Simulation summary

At the r2SCAN+rVV10 level, orthorhombic Ag2SbSiTe4 (Fmm2) shows an elastic constant (C11) of 66.9 GPa, an elastic constant (C12) of 34.6 GPa, an elastic constant (C13) of 29.6 GPa, an elastic constant (C22) of 99.7 GPa, an elastic constant (C23) of 35.4 GPa and an elastic constant (C33) of 34.1 GPa. At the r2SCAN level, monoclinic CrTlP2S7 (C2) shows a field gradient Vzz (P) of 3.19 ×10²¹ V/m² and a field gradient's asymmetry (P) of 0.24. According to r2SCAN, tetragonal Cu4PdMg5 (P4/mmm) has a wavelength (dip in reflectance) of 660 nm and a reflectance (dip in reflectance) of 75 %. At the r2SCAN level, Cu6Zn (R-3) shows a width of hyperbolic range of 0.00 eV and a mean interband ε2 from 800 to 2500 nm of 8.2.